Calculated properties

compound	symmetry	case	method	remark	result
amorphous HfO2 surface at a coverage of 6.7 F atoms per nm²	-	surface Hf atom (bonded to 3 O, 4 F and H; 2.7 Å below the adsorbate-free surface's top heavy atom) beside intact adsorbed Si2H6, adsorbed at an areal density of 0.84/nm²	HSE06 ΔSCF on r²SCAN+rVV10 geometries	its lab check passed, but had no case like this; one small patch, and a learned potential made the glass; the surface is metastable, as it has a lower form; its calibration, in a metal, may not carry over; less sure for a transition metal in a compound	Hf 4f7/2 core-level binding energy (CLBE, from the surface's pre-adsorption vacuum level, aligned to one measured peak) 22.78 eV
α-Al2O3	R-3c, No. 167	Y on the Al site next to Zn on the Al site, charge +2, spin 3/2, about C1 symmetry, nucleus: Y with 8 O at 2.07 to 3.02 Å, part of the defect, 3.04 Å from the atom with the most spin	HSE06 hybrid DFT	the ground state is unsure; the isotropic part lacks core polarization	isotropic part of the ⁸⁹Y hyperfine tensor -4.98 MHz; axial component b of the ⁸⁹Y hyperfine tensor (where A∥ = a + 2b) -0.97 MHz
the reaction CH2CH* → CH2* + CH* on Rh(100)	-	-	rev-vdW-DF2	not checked against measurements	reaction energy for separately adsorbed reactants and products -0.38 eV
H interstitial near the o-HfO2(100)/a-SiO2 interface	-	on the a-SiO2 side, 6.4 Å from interface 1, bonds: 1 O at charge +1, 1 Si at charge -1	r2SCAN meta-GGA	one site in one model; its depth differs with its charge; the same calculation in HSE06 missed its lab check	ε(+1/-1) − E_VBM (orthorhombic HfO2) 3.36 eV
gaseous Mn(NH2)(CO)3⁺	-	sextet, cation of: amidotricarbonylmanganese	r²SCAN-D4//ωB97X-D3(BJ)	a ground state's spin is unsure	Eel(quartet) − Eel(sextet) -0.14 eV
TiSi2	Fddd, No. 70	free-standing (010) nanofilm (thickness 0.62 nm), j ∥ [10-1], 300 K, a < b < c setting, 9 layers of atoms, top and bottom cleaved 0.72 Å beyond the next Ti layer to expose Si, top covered with an ordered array of 4.9 F adatoms per nm²	RPBE on rescaled r²SCAN geometries	not checked against measurements	width-normalized ballistic conductance 1.92 G₀/nm; conductance per unit cross-section in the ballistic limit 0.238 ×10¹⁵ S/m²; ballistic conductance per area normalized to the bulk value 0.414; σ/σ_bulk in the constant relaxation time approximation with τ = τ_bulk 0.169; ballistic conductance relative to the clean film along the same crystal direction 0.526
wurtzite GaN	-	Ag on the Ga site, charge -1, spin 1/2, about C3v symmetry, nucleus: N with 4 Ga at 1.96 Å, 5.35 Å from the atom with the most spin	PBEsol on HSE06 geometries	-	¹⁴N Fermi contact hyperfine constant 6.31 MHz; ¹⁴N anisotropic hyperfine constant b (A∥ = a + 2b) 0.40 MHz; CQ(¹⁴N) 0.08 MHz; N↑ − N↓ in the atom's Voronoi cell 0.011 electrons
aqueous conversion of [TiO(C4H6O5)(H2O)4]²⁺ (distorted octahedral, singlet, ligand bound by 1 carboxyl O, protonated at alcohol O and carboxyl O ×2) to [Ti(C4H5O5)(OH)(H2O)4]²⁺ (octahedral, singlet, ligand bound by 1 alcohol O, protonated at carboxyl O ×2)	-	balanced by liquid water; ligand, in any protonation state: L-malate	PBE0-D3(BJ)/SMD//B3LYP-D4 with no outer waters	not checked against measurements	standard ΔG at 25 °C -20.0 kJ/mol